LuPtAs (P63/mmc), Al substituting for Pt, 1 in 12 by MACE-MPA-0 (machine-learned potential) => substitution energy 0.69 eV
SnPt3S8 (P2/m), nanosheet, 1 layer by HLE17 => calculated bandgap energy 1.76 eV
Ba5Hf4S13 (I4/mmm) by DFT-HSE06 => calculated maximum gap around the Fermi energy 1.421 eV, calculated occupied-unoccupied gap 1.421 eV
MgCdZnSe3 (P3m1), (11-20)-oriented surface, 4.2 Å film by DFT-HSE06 => E_surf 0.29 J/m^2
strontium lanthanum gallate (I4mm) by DFT-r2SCAN => formation enthalpy -2.99 eV atom⁻¹
CaNi2Ga2 (I4/mmm), neutral Ni vacancy, 25-atom cell, from the pure elements by DFT-PBEsol => formation enthalpy 0.88 eV
KGaPo2 (I4/mcm), (100)-oriented surface, 8.7 Å film by DFT-HSE06 => calculated lowest direct band-gap energy E_dir 1.885 eV
RaPo3 (P4/mbm), Bi(Po) (6-fold site), 1 in 24 by r²SCAN+D3(BJ) (remark: doubtful: it includes the strain energy of another functional's geometry) => substitution energy 1.07 eV
BiAs2S4 (P1), Te(As) (site 4 of 4), 1 in 8 by DFT-PBEsol => substitution energy 0.70 eV
TiWN (I41md), S(N), 1 in 10 by DFT-r2SCAN => N(E) within ~0.4 eV of EF 0.508 states/eV per atom
Zr2Ti3VN8 (Cm) by GFN1-xTB (tight binding) (remark: doubtful: it relaxed to a cell whose proportions differ from the given one's by over 8%) => volume per atom 8.9 Å^3/atom
Hf2TiS5Se (Cm) by HSE06+D3 => volume per atom 22.1 Å^3/atom
cubic titanium trialuminide, (111)-oriented surface, 11.4 Å film by MS-PBEl => workfunction 4.29 eV
Ca2Rh4InSb3 (P-4m2), neutral Vac(Sb) (4-fold site), 30-atom cell, from the pure elements by DFT-r2SCAN => formation enthalpy 2.55 eV
Zr4Ir4Cu4AlGa3 (P-43m) by DFT-PBEsol => volume per atom 15.3 Å^3/atom
HfNb2AlC2 (P63/mmc) by DFT-PBEsol => N(E) within ~0.4 eV of EF 0.297 states/eV per atom, GH 138.1 GPa, Young's modulus E in the Hill approximation 337.1 GPa, second-order elastic constant C11 380.1 GPa, second-order elastic constant C12 109.1 GPa, second-order elastic constant C13 125.3 GPa